DFT results

NbAl2Ga [I-4m2]
functional: WC
remark: doubtful: it includes the strain energy of another functional's geometry
mixing enthalpy with respect to I4/mmm NbGa$_3$ and I4/mmm NbAl$_3$: -6.010 meV atom⁻¹